Calculated properties

CCSD(T)//ωB97X-D3(BJ) gives the gas-phase dissociation SnMe3(SMe) → SnMe2(SMe) + CH3 (remark: not checked against measurements) a bond cleavage energy at 0 K of 2.92 eV.

RPBE predicts that WC [P-6m2] (WC-type crystal, [0001] tensile test, cell otherwise free to relax) (remark: past the first instability in r2SCAN) has a true stress at 30% tensile strain of 100.6 GPa, a true stress at 32.5% tensile strain of 99.1 GPa and a true stress at 35% tensile strain of 96.4 GPa.

r2SCAN on HSE06 geometries gives the H_i-Ge_Y complex in C-type Y2O3 (charge -1, spin 1/2, on the Y site with 6 O at a mean 2.28 Å, about C1 symmetry, nucleus: Y with 6 O at 2.13 to 2.37 Å, 3.42 Å from the atom with the most spin) (remark: this charge is never the stable one; the isotropic part lacks core polarization) a ⁸⁹Y Fermi contact coupling a_iso of -2.99 MHz and an Y-89 axial HFCC b (A∥ = a_iso + 2b) of -1.27 MHz.

PBEsol ΔSCF on r2SCAN+rVV10 geometries gives an O atom (in C3H8O2V; bonded to V) of the adsorbed product of the step O-VO(OiPr)2* → O-VHO(OiPr)* + Me2C=O (earlier: VO(OiPr)3 binds at O-H and loses OiPr as iPrOH) on OH-terminated α-cristobalite SiO2(101) bearing 4.9 single Si–OH groups per square nanometer (at a coverage of 0.61/nm²) (remark: its lab check passed, but had no case like this; the product may have lower forms) a binding energy Eb of the oxygen 1s level with respect to the vacuum level of the surface without adsorbates (calibrated to one measured line) of 536.97 eV and a ΔEB(O 1s) relative to the substrate line of -0.97 eV.